Calculated properties

1. SiCl4 adsorbed on Ni-terminated δ-Ni2Si(100) (axes b < a < c) precovered with 15.3 Si per nm², 1.05 nm² cell: RPBE//rev-vdW-DF2 (remark: the same calculation in rev-vdW-DF2 missed its lab check on clean surfaces; it binds differently on the clean surface) shift in adsorption energy vs. the clean surface (positive if weaker) 0.19 eV
2. SiO2 on Si(110), added O atom (bonded to 1 H at 0.96 Å and 1 Si at 1.63 Å with an angle of 113°; 1.9 Å into the amorphous SiO2 from the interface) at a Si dangling bond (backed by two O and one Si) with added OH (charge 0; 1.6 Å into the amorphous SiO2 from the interface) in a stack: HSE (remark: one small model of the interface) q_IAO(O) in the ground state -0.83 e
3. tantalum nitride (Ta5N6) (P6_3/mcm), interstitial Hf: PBEsol on r2SCAN geometries (remark: not checked against measurements; it pushes an atom of Ta off its site) solution energy of Hf relative to bulk Hf -0.37 eV
4. hafnium zirconate (HfZrO4) (Pc), La–Y defect pair (La_Zr–Y_Hf), polar orthorhombic phase, Hf and Zr in alternate (001) planes, charge -1, spin 1/2, about C1 symmetry, nucleus: Hf with 7 O at 2.02 to 2.27 Å, 4.01 Å from the atom with the most spin: PBEsol on HSE06 geometries (remark: this charge is never the stable one; the isotropic part lacks core polarization) A_iso(¹⁷⁷Hf) 6.22 MHz, ¹⁷⁷Hf anisotropic hyperfine parameter b (A∥ = a + 2b) 5.06 MHz
5. sapphire (aluminum(III) oxide), Zn–Zr defect pair (Zn_Al–Zr_Al), charge +1, spin 1/2, about C1 symmetry, nucleus: Al with 6 O at 1.85 to 1.96 Å, 1.93 Å from the atom with the most spin: PBEsol on HSE06 geometries e²qQ/h of ²⁷Al 2.98 MHz, site spin magnetisation (Voronoi-cell integration) -0.003 electrons
6. clean InN(11-20), reaction GaCl3(g) → GaCl2* + Cl* (dissociative adsorption; GaCl2 goes to the In atom and Cl to the N atom) at two bonded surface atoms (bare In and bare N), 1.40 nm² cell: rev-vdW-DF2//r2SCAN+rVV10 (remark: not checked against measurements) E_ads of the unreacted molecule (negative = bound) -3.11 eV
7. the aqueous equilibrium [Si(C2O4)2(OH)2]²⁻ + C2H2O4 ⇌ [Si(C2O4)3]²⁻ + 2 H2O, ligand, in any protonation state: oxalate: ωB97M-V/SMD//B3LYP-D4 with no outer waters (remark: not checked against measurements, and ωB97M-V/SMD's mean absolute error on binding constants is 9.3 log units) log K_eq at 25 °C 10.1, standard reaction Gibbs energy at 25 °C -57.7 kJ/mol
8. gas-phase abstraction Ru(dmbd)(CO)3 + O → Ru(CH3C(CH2)C(CH2)CH2)(CO)3 + OH, dmbd: 2,3-dimethylbutadiene: transition-state theory with Eckart tunneling on ωB97M-V//ωB97X-D3(BJ) (remark: not checked against measurements; in ωB97M-V at 300 °C it's limited by collisions, so only an upper bound; overstated, as the saddle lies below the reactants; the pair may be trapped as a complex) base-10 logarithm of the limiting high-pressure rate constant k_∞ in cm³ molecule⁻¹ s⁻¹ at 100 °C -9.2, base-10 logarithm of the limiting high-pressure rate constant k_∞ in cm³ molecule⁻¹ s⁻¹ at 200 °C -9.2, base-10 logarithm of the limiting high-pressure rate constant k_∞ in cm³ molecule⁻¹ s⁻¹ at 300 °C -9.2, base-10 logarithm of the limiting high-pressure rate constant k_∞ in cm³ molecule⁻¹ s⁻¹ at 400 °C -9.1
9. wurtzite-structure ZnS with 25% of its cation sites occupied by Ca, stress-free, one quasi-random Zn36Ca12S48 cell: r2SCAN+rVV10 average Bader charge per Zn atom 0.96 e, average Bader charge per Ca atom 1.51 e, average Bader charge per S atom -1.10 e
10. Ta(110) with 3.3 F per nm² on its terrace, etch step *TaO + *F → TaOF(g) (the Ta is an adatom, and takes F from the terrace), 1.23 nm² cell: transition-state theory on r2SCAN+rVV10 (remark: not checked against measurements; a higher saddle may lie on the way; the products lie above the transition state) lg(k/s⁻¹) for passage over the barrier at 25 °C 2.5, lg(k/s⁻¹) for passage over the barrier at 250 °C 6.8, lg(k/s⁻¹) for passage over the barrier at 600 °C 9.2
11. boron nitride (BN) (F-43m), Mg–H defect pair (Mg_B–H_i), charge -1, spin 1/2, about C3v symmetry, nucleus: B with 4 N at 1.51 to 1.61 Å and 1 H at 1.61 Å, 1.61 Å from the atom with the most spin, mean of 3 alike: PBEsol on HSE06 geometries (remark: this charge is never the stable one) a_iso(¹¹B) 6.42 MHz, b(¹¹B) (A∥ = a + 2b) 2.20 MHz, e²qQ/h for ¹¹B -0.62 MHz, site spin magnetisation (Voronoi-cell integration) 0.007 electrons
12. wurtzite GaN (P63mc), Al on Ga's site next to interstitial N, charge 0, C1 symmetry, local vibrational mode: the 2nd highest of 6, shared by the defect's Al and N: r²SCAN harmonic vibrational frequency 808 1/cm, harmonic LVM frequency (defect nitrogen as ¹⁵N instead of ¹⁴N) 791 1/cm, harmonic vibrational wavenumber after ¹⁴N → ¹⁵N isotopic substitution of one N atom 1.37 Å from the defect's N 805 1/cm
13. HfSiO4 (I41/amd), Y on Hf's site, net spin 1 μB at charge 0 and 0 μB at charge -1: HSE06 + one-dimensional multiphonon theory (remark: the carrier changes its orbital on the way; depends on the cell's size; from an extrapolated curve; other routes probably dominate; near or past the s-wave limit, so it only shows fast capture; such values missed their lab check badly, and real capture can be far faster) direct nonradiative multiphonon hole capture cross section at T = 300 K, initial charge state -1 5.3e-15 cm², direct nonradiative multiphonon hole capture cross section at T = 450 K, initial charge state -1 1.2e-14 cm², hole capture coefficient C_p at 300 K by direct multiphonon capture, initial charge state -1 3.3e-08 cm³/s, E_a of the hole-capture cross-section σ_p(T) around 300 K (initial charge state q = -1) 0.06 eV
14. gas-phase silylation Ru(CH2CHCH2)2(COD) + SiH4 → Ru(CH2CHCH2)(SiH3)(COD) + CH3CHCH2, cod: 1,5-cyclooctadiene: PBE0-D3(BJ)//ωB97X-D3(BJ) (remark: not checked against measurements; part of the path wasn't followed, so the barrier may be higher) ΔH‡ (298 K, singlet path, vs. separated reactants) 62.4 kJ/mol
15. monoclinic ZrO2 (P21/c), La on Zr's site next to Sc on Zr's site, charge -1, spin 1/2, about C1 symmetry, nucleus: Zr with 7 O at 2.06 to 2.23 Å, 3.11 Å from the atom with the most spin: r2SCAN on HSE06 geometries (remark: this charge is never the stable one) quadrupole interaction constant eQV_zz/h for zirconium-91 -19.4 MHz, site spin magnetisation (Voronoi-cell integration) -0.005 electrons
16. bixbyite In2O3 (Ia-3), Ga on In's site next to N on O's site, charge +2, spin 1/2, on the In site with 6 O at a mean 2.19 Å, about C1 symmetry, nucleus: In with 6 O at 2.10 to 2.26 Å, 3.15 Å from the atom with the most spin: DD-PBE0 on HSE06 geometries (remark: the isotropic part lacks core polarization) Fermi contact hyperfine parameter a of ¹¹⁵In 48.4 MHz, anisotropic ¹¹⁵In hyperfine interaction constant b (A∥ = a + 2b) 5.10 MHz
17. gaseous Co(CO)2(NO)(thf)⁻, doublet, in loosely held pieces, anion of: dicarbonyl(nitrosyl)(tetrahydrofuran)cobalt: ωB97X-D3(BJ) smallest Co–C separation 1.763 Å, Co–N separation 1.707 Å
18. a-GaZnO (Ga:Zn = 2:1), Ga atom (neighbours O at 1.81, 1.83, 1.89 and 1.92 Å; nearest metal Ga at 2.72 Å; 3.09 Å from the defect) at interstitial H (charge +1; as a hydroxyl; nearest metals Zn at 2.3 Å, Ga at 2.4 Å, Zn at 2.8 Å, Ga at 3.0 Å and Ga at 3.1 Å): HSE06 ΔSCF on r2SCAN geometries (remark: not checked against measurements; a learned potential made the glass; without the cell's charged background, about 0.2 eV higher per unit of positive charge) core-electron binding energy shift ΔCEBE of Ga 2p from the Ga mean in the defect-free film 0.78 eV
19. HCl* on NbSi2(10-12) (Si-terminated) with 13.7 O per nm² pre-adsorbed, 1.53 nm² cell: r2SCAN+rVV10//rev-vdW-DF2 (remark: the same calculation in rev-vdW-DF2 missed its lab check on clean surfaces; the surface itself rearranges; the layer rearranges into a lower form than its reference; an adsorbed state may be short-lived; only a state on top of the layer, and a chemisorbed one may have been missed; may include a further rebuilding of the surface) surface binding energy of the adsorbate, E_b (negative if bound) -0.27 eV
20. perfect fcc lattice of copper, pulled normal to (513) at 0 K with the lateral lattice held and no shear, in its smallest cell, which allows no slip, tension positive: RPBE normal stress at 18% elongation 15.6 GPa, normal stress at 21% elongation 16.3 GPa, normal stress at 24% elongation 16.8 GPa, normal stress at 27% elongation 16.9 GPa, normal stress at 30% elongation 16.9 GPa, normal stress at 30.75% elongation 16.9 GPa
21. gas-phase ligand exchange WH2Cp2 + Al(N(CH3)2)3 → WH(N(CH3)2)Cp2 + AlH(N(CH3)2)2: ωB97X-D3(BJ) r(W–H) of the reacting bond in the first reactant 1.70 Å, Mayer's bond order for the reacting tungsten-hydrogen bond in the first-listed reactant 0.90, q(W) (Hirshfeld, reactant 1) 0.17 e, length of the aluminum–nitrogen bond that reacts in the second reactant 1.78 Å, MBO of the reacting Al–N bond in reactant 2 1.11, Hirshfeld charge on Al in the second reactant 0.58 e
22. a-InGaZnO (In:Ga:Zn = 10:1:1), O atom (bonded to 3 In; 3.32 Å from the defect) at an O vacancy (charge +2; the missing O was bonded to 2 In and 2 Zn; nearest metals Zn at 2.2 Å, In at 2.3 Å, In at 2.5 Å, Zn at 2.5 Å and In at 3.4 Å): LAK on r2SCAN geometries (remark: such values missed their lab check; a learned potential made the glass) electric quadrupole coupling constant C_Q of the O-17 nucleus 4.35 MHz
23. molybdenum hemicarbide (Mo2C) (Pbcn), V_C–F complex, F next to 4 Mo and 2 C: r2SCAN+rVV10 on rescaled r2SCAN geometries (remark: not checked against measurements) ZPE-uncorrected E_bind(F_i–vacancy) with attraction taken as positive 0.73 eV, zero-point-corrected vacancy binding energy E_bind of interstitial F (ZPE from r2SCAN, positive when binding is favorable) 0.69 eV
24. the reaction Al(CH3CH(CH2)CH3)3Cl* → Al(CH3CH(CH2)CH3)3* + Cl* on Al-terminated D023-ZrAl3(110): r2SCAN+rVV10//rev-vdW-DF2 (remark: the same calculation in rev-vdW-DF2 missed its lab check; a reactant or product has no intact minimum) activation barrier relative to the adsorbed reactant 0.50 eV
25. 2H-phase WSe2 (P63/mmc) with 1% Te-for-Se substitution (dopant concentration 3.2×10²⁰ cm⁻³), bulk layered crystal, periodic array of neutral dopants, at the undoped r2SCAN+rVV10 lattice, no spin-orbit coupling: TASK on r2SCAN+rVV10 geometries (remark: not checked against measurements) energy of the conduction-band valley at fractional position 0.25 along the K→H line relative to the conduction-band minimum, undoped host 0.186 eV, doping-induced change in the energy of the conduction valley at 0.25 of the way along K→H relative to the CBM 0.006 eV, depth of the K valence valley below the VBM, undoped host 0.222 eV, change upon doping in how far the K valence valley lies below the VBM -0.005 eV
26. Ta-doped rutile GeO2 (P42/mnm) with 4.17% of the Ge sites substituted (1.5×10²¹ cm⁻³), periodic array of neutral dopants, at the undoped r2SCAN lattice, no spin-orbit coupling: HSE06 on r2SCAN geometries (remark: not checked against measurements) calculated band gap E_g of the undoped host 3.720 eV
27. a-InGaZnO (In:Ga:Zn = 1:4:1), O atom (bonded to 1 In and 2 Ga; 2.65 Å from the defect) at interstitial H (charge -1; as H on metal; nearest metals Ga at 1.8 Å, In at 1.9 Å, Ga at 2.8 Å, Ga at 3.0 Å and Zn at 3.2 Å): HSE06 on r2SCAN geometries (remark: such values missed their lab check; a learned potential made the glass; usually not the lowest form at this charge) electric quadrupole coupling constant C_Q of the O-17 nucleus 6.22 MHz
28. a (001) superlattice of perovskite SrTiO3 and SrZrO3, 3 and 1 cation planes in turn, stress-free, space group Pc: HSE06 on r2SCAN+rVV10 geometries (remark: not checked against measurements; its symmetry isn't settled) calculated band-gap energy 3.78 eV
29. clean silicon (100) surface with p(2×2) dimer buckling, band of the antisymmetric C-H stretch of CH3 bonded to N (the higher in wavenumber of 2 such; 9 modes per cell) at the reacting site after the step HfCp(NMe2)3 → Hf(C5H5)(NMe2)2* + NMe2*, 1.2 nm² cell: GGA-PBEsol (remark: not checked against measurements; the product may have lower forms) IR band intensity per simulation cell (electric field along the surface normal) 27 km/mol
30. amorphous Ga-Zn oxide (Ga:Zn = 1:2), O atom (bonded to 1 Ga and 3 Zn; 3.09 Å from the defect) at interstitial H (charge -1; as a hydroxyl; nearest metals Ga at 2.5 Å, Zn at 2.6 Å, Zn at 2.7 Å, Zn at 2.8 Å and Ga at 2.8 Å): r²SCAN (remark: not checked against measurements; a learned potential made the glass; metals trap two of the electrons, and in HSE06 such forms are almost never as stable as charge +1; without the cell's charged background, about 0.2 eV higher per unit of positive charge; with the core hole its sign may differ) O 1s BE shift (initial state only) vs. mean O BE of the defect-free film 0.77 eV, initial-state O 1s core-level binding energy shift relative to the same atom in the defect-free structure 0.08 eV
31. the aqueous oxidation of the Si-Si bond of SiH2F-SiH3 (a cluster model of silicon) by peracetic acid with HF, 3 further explicit waters, etchant at 1 mol/L, its parts already together, multistep oxidation: r2SCAN-D4/SMD//B3LYP-D4 (remark: this method missed its lab check) reactant-complex free energy at 25 °C, referenced to the free reactants 17.0 kJ/mol, free energy of the adduct intermediate relative to the isolated reactants at 25 °C 28.9 kJ/mol, Gibbs free energy of TS2 (Si–O bond formation, Si–Si and O–O bond cleavage, 3 H transfers) relative to the separated reactants at 25 °C 32.4 kJ/mol, free energy of the product complex with respect to the isolated reactants at 25 °C -504.9 kJ/mol
32. a-InGaO (In:Ga = 1:1), O atom (bonded to 4 In; 3.28 Å from the defect) at an O vacancy (charge 0; the missing O was bonded to 3 In and 1 Ga; nearest metals Ga at 1.6 Å, In at 2.1 Å, In at 2.3 Å, In at 2.6 Å and In at 3.2 Å): r²SCAN (remark: not checked against measurements; a learned potential made the glass; with the core hole its sign may differ) O 1s BE shift (initial state only) vs. mean O BE of the defect-free film 0.13 eV, initial-state O 1s core-level binding energy shift relative to the same atom in the defect-free structure -0.04 eV